Calculated properties

We ran HSE06 at r2SCAN's lattice on Liᵢ in alpha-quartz silica in P3₂21 (charge +1, C2 symmetry, local vibrational mode: the only one, mostly of atoms other than the defect's Li, in a phonon gap) (remark: its lab check passed, but had no case like this) and found that its ν_harm is 999 cm-1. When Hf on La's site next to N on O's site in hexagonal La2O3 in P-3m1 (charge +1, spin 1/2, on the O site with 6 La at a mean 2.73 Å, about C1 symmetry, nucleus: La with 6 O at 2.35 to 2.75 Å and 1 N at 2.82 Å, 2.82 Å from the atom with the most spin) is calculated with PBEsol on HSE06 geometries (remark: this charge is never the stable one; the isotropic part lacks core polarization), the ¹³⁹La Fermi contact hyperfine coupling is 1.38 MHz and the lanthanum-139 axial hyperfine parameter b (with A∥ = a + 2b) is 13.4 MHz. When the (V_Y + Hf_Y) complex in cubic yttrium oxide in Ia3̄ (global-minimum configuration found for each charge state) is calculated with DFT-r2SCAN (remark: not checked against measurements), the minimum principal component of the elastic dipole tensor, charge state -2, Fermi level at the valence band maximum (positive for expansion) is -3.6 eV, the elastic dipole tensor, middle principal component, q = -2, EF at VBM, positive if the defect expands the lattice is 0.5 eV and the largest principal elastic dipole component, q = -2, Fermi level referenced to and set at the VBM (positive sign for lattice dilation) is 8.8 eV. When substitutional Mn on the Au site at the 1/2⟨110⟩ 60° dislocation in Au (gold) in Fm3̄m (b = 1/2⟨110⟩, line direction ⟨110⟩, slip plane (111), defect spacing of 8.7 Å along the line) is calculated with DFT-PBEsol, the separation between the most favourable binding site and the centre of the dislocation core is 5.5 Å. We ran a mean-field microkinetic model on r2SCAN+rVV10//rev-vdW-DF2 (worse than guessing on published processes) on Mo growth on Mo(110) by thermal ALD with alternating Mo(N(CH₃)₂)4 and N₂H₄ pulses (doses: 10 Pa for 2 s then 100 Pa for 10 s, with 5 s purges) (remark: this model missed its lab check; the model has no sink for the precursor's carbon, so any that stays limits growth; saturation is unsure, as dense layers rebuild the surface; no growth of Mo, with solid MoN favoured; that may be false, as this functional puts deposition too far uphill) and found that its net Mo deposition per ALD cycle at 300 °C is 0.00 atoms/nm². We ran HSE06 (partly with r2SCAN force constants) + T-matrix and Boltzmann transport on Gd on Ga's site in ZnInGaO4 in R3m (ordered model, neutral, 1e20 defects/cm³, averaged over directions) (remark: the same calculation in r2SCAN missed its lab check; the real, disordered material conducts heat much less well) and found that its phonon thermal conductivity kph at room temperature for a Casimir length of 20 nm is 5.05 W m-1 K-1, its phonon thermal conductivity kph at room temperature for a Casimir length of 100 nm is 8.39 W m-1 K-1 and its phonon thermal conductivity kph at room temperature for a Casimir length of 1000 nm is 13.7 W m-1 K-1. When Siᵢ in 3C-silicon carbide in F4̄3m (N↑ − N↓ equivalent to 0 μB at q = +4 and 1 μB at q = +3) is calculated with DD-r2SCAN (remark: such values missed their lab check), the emission bandwidth at 0 K for electron capture by a center of charge +4 is 0.27 eV and the 0 K emission peak width (FWHM) for capture of a VBM hole by the +3 charge state is 0.31 eV. We ran ωB97M-V//r2SCAN+rVV10 on the ligand transfer F* + HBr → Br* + HF, which hands Br to a top Sc atom (originally bonded to 5 F) on ScF3(100) at its fivefold site (1.62 nm² cell) (remark: r2SCAN+rVV10 missed its lab check on barriers; a higher saddle may lie on the way; a lower path may exist; the saddle covers only a later part of the step; the saddle covers only part of the step; the saddle may be that of another motion) and found that its reverse barrier from the adsorbed products is 0.04 eV. When an O atom (bonded to 3 In; 3.78 Å from the defect) at an O vacancy holding two H (charge +2; as one H on metal and a hydroxyl; the missing O was bonded to 3 In and 1 Zn; nearest metals In at 2.1 Å, In at 2.3 Å, Zn at 2.3 Å, In at 2.6 Å and Ga at 3.3 Å) in amorphous In-Ga-Zn oxide (In:Ga:Zn = 4:1:1) is calculated with HSE06 on r2SCAN geometries (remark: such values missed their lab check; a learned potential made the glass), the ¹⁷O quadrupole coupling C_Q (eQV_zz/h) is 6.21 MHz. When Zn on Ga's site next to a vacancy of N in wurtzite GaN in P63mc (charge +1, spin 1/2, about Cs symmetry, nucleus: N with 4 Ga at 1.90 to 1.98 Å, 1.9 Å from the atom with the most spin, mean of 2 alike) is calculated with PBEsol on HSE06 geometries (remark: this charge is never the stable one), the ¹⁴N isotropic hyperfine coupling constant is 5.78 MHz, the ¹⁴N anisotropic hyperfine constant b (A∥ = a + 2b) is 1.60 MHz, the ¹⁴N NQCC is 0.54 MHz and the integrated spin magnetization in the atom's Voronoi volume is 0.034 electrons. When Au_Al in α-alumina (N↑ − N↓ equivalent to 2 μB at q = 0 and 1 μB at q = -1) is calculated with DFT-HSE06 (remark: such energies were too low in their lab check), the vertical transition energy for radiative electron capture, initial charge state 0 is 3.00 eV, the optical ionization energy (vertical) for electron detrapping from charge -1 is 5.78 eV, the Eem for hole capture at q = -1 (vertical, if radiative) is 2.33 eV and the vertical excitation energy from the VBM to the defect level, initial charge state 0 is 5.11 eV. When Hf_Si in CoSi₂ (cobalt disilicide) in Fm3̄m (chemical-potential range limited by precipitation of the pure elements or by vacancies forming spontaneously, without other compounds as competing phases) is calculated with DFT-r2SCAN (remark: not checked against measurements), the defect formation energy of dissolved Hf, Co-rich chemical potentials, bulk Hf reference is 0.10 eV and the defect formation energy of dissolved Hf, Si-rich chemical potentials, bulk Hf reference is 0.71 eV.